Simulation summary

Q: What does VASP (PBE) give for Ag deposited on +2%-strained Ag(100) at 272 K and 0.1 ML/s?
A: The terrace diffusion barrier is 0.470 eV, the step-descent barrier is 0.600 eV, the log10(island count per cm2) is 12.52, the bare seed fraction at 1 ML is 31.1 % and the fraction exchanged into the seed is 0.0 %.

Q: What does VASP (PBE) give for Rh/Rh(100) at 600 K and 0.5 ML/s?
A: The terrace diffusion barrier is 0.800 eV, the step-descent barrier is 1.03 eV, the log10(island count per cm2) is 12.41, the bare seed fraction at 1 ML is 29.4 % and the fraction exchanged into the seed is 0.0 %.

Q: What does PBE give for Pd deposited on −2%-strained Pd(100) at 505 K and 0.5 ML/s?
A: The terrace diffusion barrier is 0.703 eV.

Task: estimate the VASP (PBE) result for Au/Pd(100) grown at 350 K with a flux of 0.2 ML s⁻¹.
Answer: terrace diffusion barrier 0.601 eV, step-descent barrier 0.497 eV, log10(island count per cm2) 12.66, bare seed fraction at 1 ML 3.22 % and fraction exchanged into the seed 0.0 %

Task: estimate the VASP (PBE) result for Cu deposited at 470 K and 0.2 ML/s on Pd(100) under −2% strain.
Answer: terrace diffusion barrier 0.631 eV, step-descent barrier 0.490 eV, log10(island count per cm2) 11.96, bare seed fraction at 1 ML 0.514 % and fraction exchanged into the seed 0.5 %

Task: estimate the PBE result for Pd/Rh(100) grown at 400 K with a flux of 0.02 ML s⁻¹.
Answer: terrace diffusion barrier 0.725 eV